Calculated properties

Calculations on SrMg5Bi4 (P-3m1) with revTPSS (remark: doubtful: it includes the strain energy of another functional's geometry) yield a ΔH_f of -0.4 eV/atom.

Calculations on half-Heusler NbIrGe (F-43m) with r2SCAN yield a ΔH_f of -0.7 eV/atom.

With r2SCAN-L, we obtain for Sc5RhPd4 (P4/mmm) (remark: doubtful: it includes the strain energy of another functional's geometry) a ΔH_f of -0.9 eV/atom.

Calculations on Al5NAs2P2 (R3m) with PBEsol yield a ΔH_f of -0.5 eV/atom.

Calculations on Li3MoO3F3 (R3) with RPA@r2SCAN yield a ΔH_f of -2.6 eV/atom.

With PBEsol, we obtain for IrHgS4 (P2/m) a ΔH_f of -0.2 eV/atom.

With PET-MAD-S 1.6 (machine-learned potential), we obtain for NbRh (Cmmm) a ΔH_f of -0.4 eV/atom.

With LDA, we obtain for Fe2Co5Ni (I4/mmm) a ΔH_f of 0.0 eV/atom.

With HSE06, we obtain for V6CrRu (Cmmm) (remark: doubtful: it includes the strain energy of another functional's geometry) a ΔH_f of -0.1 eV/atom.

With PET-MAD-S 1.6+D3(BJ) (machine-learned potential), we obtain for AuCN (P6mm) (remark: doubtful: it relaxed to a cell whose proportions differ from the given one's by over 8%) a ΔH_f of 0.3 eV/atom.

With PET-OMat-S (machine-learned potential), we obtain for Ta2Co3Ir (R-3m) a ΔH_f of -0.3 eV/atom.

Calculations on Y2GaAlN4 (C2/m) with PET-OMat-S+D3(BJ) (machine-learned potential) yield a ΔH_f of -1.2 eV/atom.

With GAM, we obtain for Cr2VNb2N5 (P1) (P1-ordered) (remark: doubtful: it includes the strain energy of another functional's geometry) a ΔH_f of -0.1 eV/atom.

With SevenNet-0 (machine-learned potential), we obtain for ZrTiVSe6 (Cm) (remark: doubtful: it includes the strain energy of another functional's geometry) a ΔH_f of -1.0 eV/atom.

Calculations on LaCuSb (P6_3/mmc) with LDA (remark: doubtful: it includes the strain energy of another functional's geometry) yield a ΔH_f of -0.8 eV/atom.

With MACE-MPA-0 (machine-learned potential), we obtain for Li2BaSiSTeSe2 (Cm) a ΔH_f of -1.2 eV/atom.

Calculations on HfTiSnS6 (Cm) with PET-OMAD-S (machine-learned potential) (remark: doubtful: it includes the strain energy of another functional's geometry) yield a ΔH_f of -1.1 eV/atom.

Calculations on MgPb2SeTe2 (Immm) with HSE06 (remark: doubtful: it includes the strain energy of another functional's geometry) yield a ΔH_f of -0.7 eV/atom.

With rMS-RPBEl, we obtain for Ir6Ge2Si (P-62m) a ΔH_f of -0.1 eV/atom.

With PET-MAD-S 1.6 (machine-learned potential), we obtain for K4Na2AsBi (P-6m2) a ΔH_f of -0.5 eV/atom.

With AM05, we obtain for Mn4Al (I4/m) (remark: doubtful: it includes the strain energy of another functional's geometry) a ΔH_f of -0.1 eV/atom.

Calculations on SnZn7S7Se (P3m1) with PBEsol yield a ΔH_f of -0.7 eV/atom.

Calculations on LaNiRhSn2 (P4/nmm) with HSE06 (remark: doubtful: it includes the strain energy of another functional's geometry) yield a ΔH_f of -0.8 eV/atom.

Calculations on Cd5Be2S6Se (R3m) with PBEsol yield a ΔH_f of -0.6 eV/atom.